Calculated properties

DFT (PBEsol) predicts that the (010) face of niobium oxide (Nb2O5) in Pmmn (6.4 Å film) has a calculated smallest direct gap of 2.856 eV. In experiments on bulk Nb2O5 (orthorhombic, Pbam), the band gap is 3.5 eV.

DFT (PBEsol) gives the (001) face of monoclinic Ag2CO3 (4.9 Å film) an ionization energy of 5.81 eV.

HSE06 hybrid DFT gives the (11-20) face of lead cadmium telluride (PbCdTe2) in R-3m (8.8 Å film) a calculated band gap of 1.12 eV.

DFT (PBE) gives the (110) face of tungsten phosphide (WP) in I41md (6.8 Å film) a density of states within about 0.2 eV of the Fermi level of 0.755 states/eV per atom.

r2SCAN meta-GGA gives the (111) face of body-centered cubic W (7.4 Å film) a density of states within about 0.2 eV of the Fermi level of 0.937 states/eV per atom.

DFT (PBE) predicts that O2SeY2 in I4/mmm has a lattice constant a of 3.838 Å, a lattice constant c of 12.14 Å, a density of 5.362 g/cm³, a mean distance to the nearest neighbour of 2.443 Å and a mean distance from Se to its 22 nearest neighbours of 3.589 Å.

DFT-LDA gives a neutral Mo vacancy (site 3 of 3) in TaMo3S8 in Pmm2 (24-atom cell, from the pure elements) (remark: doubtful: it includes the strain energy of another functional's geometry) a formation energy of 5.77 eV.

r2SCAN+D3(BJ)-ATM predicts that the (010) surface of AlAsN2O in Cc (11.6 Å film) (remark: doubtful: it includes the strain energy of another functional's geometry) has a surface energy of 1.74 J/m².

DFT (PBEsol) predicts that NiAl7 intermetallic in P-1 has a density of states within about 0.4 eV of the Fermi level of 0.408 states/eV per atom.

MACE-MPA-0 (machine-learned potential) gives Ge substituting for Si in CoSi2 in I4/mmm (under +1% of biaxial strain in the (001) plane, 1 in 16) a substitution energy of 0.68 eV.

DFT (PBE) gives Ga2AlZn intermetallic in Cm a volume of 18.8 Å³ per atom.

DFT-LDA gives the (010) face of TiTaCoAl3 intermetallic in Amm2 (5.6 Å film) a density of states within about 0.2 eV of the Fermi level of 1.003 states/eV per atom and a largest spin moment on one atom of 0.002 μB.